First-principles data

Calculations on Pt on Al's site in α-Al2O3 (R-3c) (net spin 2 μB at charge -1 and 1 μB at charge -2) with r²SCAN (remark: one charge is never the lowest (negative U); such values missed their lab check) yield a luminescence band width at 0 K for capture of a hole by the defect with charge -2 of 0.59 eV.